clean Ru(0001), reaction [C2H3O2]* + HfCl4 → Cl* + [C2H3O2]HfCl3* at a full inhibitor layer of acetic acid (bound by AcOH → C2H3O2* + ½ H2; 7.6 per nm²), 1.57 nm² cell, gas at 10 Pa by transition-state theory on rev-vdW-DF2//r²SCAN+rVV10 (remark: not checked against measurements; a chelated product may be lower; a product has no bond to the surface, and might desorb; with estimated vibrations) → lg(r$_{net}$ / s⁻¹) per site, competing pathways excluded, T = 150 °C -17.1, lg(r$_{net}$ / s⁻¹) per site, competing pathways excluded, T = 250 °C -14.0, lg(r$_{net}$ / s⁻¹) per site, competing pathways excluded, T = 350 °C -11.8
clean Mo(110), reaction MoO2Br2 → MoO2Br* + Br* at a full inhibitor layer of acetic acid (bound by AcOH → C2H3O* + O* + ½ H2; 3.9 per nm²), less one molecule per cell,, 1.54 nm² cell, gas at 10 Pa by transition-state theory on r²SCAN+rVV10 (remark: not checked against measurements; an unconfirmed saddle; the product can fall back, so it assumes a further step that takes 1 s; with estimated vibrations) → lg(r$_{net}$ / s⁻¹) per site, competing pathways excluded, T = 250 °C 1.6, lg(r$_{net}$ / s⁻¹) per site, competing pathways excluded, T = 400 °C 1.2, lg(r$_{net}$ / s⁻¹) per site, competing pathways excluded, T = 550 °C 1.0
clean (100) surface of TiN, reaction W(CO)6 → W(CO)5* + CO* at a full inhibitor layer of butanethiol (bound by BuSH → C4H9S* + ½ H2; 5.6 per nm²), 1.78 nm² cell, gas at 10 Pa by transition-state theory on rev-vdW-DF2//r²SCAN+rVV10 (remark: not checked against measurements; from a constrained structure, not a true saddle; its electronic state is in doubt; the final products' energy is unknown; the inhibitors move aside, over an unknown barrier; the reference layer relaxed to a lower form; with estimated vibrations) → lg(r$_{net}$ / s⁻¹) per site, competing pathways excluded, T = 150 °C -69.0, lg(r$_{net}$ / s⁻¹) per site, competing pathways excluded, T = 250 °C -56.2, lg(r$_{net}$ / s⁻¹) per site, competing pathways excluded, T = 350 °C -47.5
AlN(0001) with θ(NH$_{2}$) = 0.75 and θ(NH$_{3}$) = 0.25 per top-layer Al atom, reaction Ru(cymene)(chd) → Ru(cymene)* + chd (Ru(cymene)(chd) = (1,3-cyclohexadiene)(p-cymene)ruthenium), 1.00 nm² cell, gas at 10 Pa by transition-state theory on rev-vdW-DF2//r²SCAN+rVV10 (remark: this method missed its lab check on sticking probabilities; a lower path may exist; an upper limit; crowded by its periodic images; from a constrained structure, not a true saddle; the polar slab has an unscreened field; with estimated vibrations) → lg(r$_{net}$ / s⁻¹) per site, competing pathways excluded, T = 150 °C -26.3, lg(r$_{net}$ / s⁻¹) per site, competing pathways excluded, T = 250 °C -21.6, lg(r$_{net}$ / s⁻¹) per site, competing pathways excluded, T = 350 °C -18.5, lg(r$_{net}$ / s⁻¹) per site, competing pathways excluded, T = 450 °C -16.2
a-SiO$_{2}$ with a surface OH coverage of 4.1 per nm², reaction O-[C4H12NSi]* + HfCp2Cl2 → O-Hf(C5H5)2Cl* + [C4H12NSi]Cl (HfCp2Cl2 = dichlorobis(cyclopentadienyl)hafnium) at a full inhibitor layer of bis(dimethylamino)dimethylsilane (bound by SiMe2(NMe2)2 + H* → SiC4H12N* + C2H7N; 2.1 per nm²), 1.45 nm² cell, gas at 10 Pa by transition-state theory on r²SCAN+rVV10 (remark: not checked against measurements; a higher saddle may lie on the way; one patch of a glass that a learned potential made; the slab has a lower form; with estimated vibrations) → lg(r$_{net}$ / s⁻¹) per site, competing pathways excluded, T = 150 °C -31.7, lg(r$_{net}$ / s⁻¹) per site, competing pathways excluded, T = 250 °C -26.2, lg(r$_{net}$ / s⁻¹) per site, competing pathways excluded, T = 350 °C -22.5
hydroxylated monoclinic ZrO$_{2}$(-111) facet bearing 4.5 bridging OH groups per square nanometer, reaction C4H12NSi* + H2O → C4H13NOSi + H* at a full inhibitor layer of bis(dimethylamino)dimethylsilane (bound by SiMe2(NMe2)2 + H* → SiC4H12N* + C2H7N; 2.3 per nm²), 1.33 nm² cell, gas at 10 Pa by transition-state theory on rev-vdW-DF2//r²SCAN+rVV10 (remark: r2SCAN+rVV10 missed its lab check on layers' densities and losses; a higher saddle may lie on the way; with estimated vibrations) → lg(r$_{net}$ / s⁻¹) per site, competing pathways excluded, T = 150 °C -5.9, lg(r$_{net}$ / s⁻¹) per site, competing pathways excluded, T = 250 °C -4.7, lg(r$_{net}$ / s⁻¹) per site, competing pathways excluded, T = 350 °C -3.9, lg(r$_{net}$ / s⁻¹) per site, competing pathways excluded, T = 450 °C -3.4
clean W(110), reaction CoCp2 → C10H9Co* + H* (by C-H scission; CoCp2 = bis(cyclopentadienyl)cobalt), 1.13 nm² cell, gas at 10 Pa by transition-state theory on optB88-vdW//r²SCAN+rVV10 (remark: r2SCAN+rVV10 missed its lab check on sticking probabilities; assumes that the H is carried off; the adsorbed molecule has a nearly broken bond) → lg(r$_{net}$ / s⁻¹) per site, competing pathways excluded, T = 150 °C -0.6, lg(r$_{net}$ / s⁻¹) per site, competing pathways excluded, T = 250 °C 2.2, lg(r$_{net}$ / s⁻¹) per site, competing pathways excluded, T = 350 °C 3.8, lg(r$_{net}$ / s⁻¹) per site, competing pathways excluded, T = 450 °C 4.1
a-Si$_{3}$N$_{4}$ slab terminated by NH$_{2}$ (4.3 nm⁻²) and NH (4.3 nm⁻²), reaction Ru(tmm)(CO)3 → Ru(tmm)(CO)2* + CO (Ru(tmm)(CO)3 = tricarbonyl(trimethylenemethane)ruthenium) at a full inhibitor layer of butanal (bound by butanal → C4H8O*; 0.9 per nm²), 1.16 nm² cell, gas at 10 Pa by transition-state theory on optB88-vdW//r²SCAN+rVV10 (remark: not checked against measurements; an unconfirmed saddle; its edge-sharing tetrahedra may be unusually reactive; one patch of a glass that a learned potential made; the slab has a lower form; with estimated vibrations) → lg(r$_{net}$ / s⁻¹) per site, competing pathways excluded, T = 150 °C -9.2, lg(r$_{net}$ / s⁻¹) per site, competing pathways excluded, T = 250 °C -7.5, lg(r$_{net}$ / s⁻¹) per site, competing pathways excluded, T = 350 °C -6.3